Compound	Symmetry	Case	Theory	Remark	Highest zone-center phonon frequency [cm⁻¹]
ordered Sn0.375Ge0.625	Pmm2	-	LDA	without LO-TO splitting	262
NbTe2Br2	P-1	+3% (001) biaxial strain	r2SCAN+D3(BJ)	without LO-TO splitting	262